{"formula": "formation of tmm* and O* from CH2C(CH2)CH2O* on the (10-11) surface of ruthenium", "case": "tmm: trimethylenemethane", "xc": "r²SCAN+rVV10//rev-vdW-DF2", "remark": "the same calculation in rev-vdW-DF2 missed its lab check", "activation energy from the adsorbed reactant [eV]": 0.73}